Computed values

Ta2W4CN5 in Cm, point defect O_N (site 2 of 5), doped with 20% oxygen; r2SCAN; density of states within about 0.4 eV of the Fermi energy 0.302 states/eV per atom
C40 TaSi2 (0001), 6.6 Å thick layer; PBE; surface energy per unit area 2.33 J/m2